| crystal | system | functional | remark | transition-state Bader charge of the reacting silicon atom [e] | transition-state Bader charge of the reacting oxygen atom [e] |
|---|---|---|---|---|---|
| (101) surface of α-cristobalite SiO₂ with 4.9 Q³ silanols per nm² | reaction O-Si(OEt)3* + H2 → O-SiH(OEt)2* + EtOH (co-reactant's ligand exchange; following O-H* + Si(OEt)4 → O-Si(OEt)3* + EtOH; the grafted Si is bonded to one O of the surface), 1.63 nm² supercell | r2SCAN+rVV10 | charges from the smooth valence density | 3.17 | -1.33 |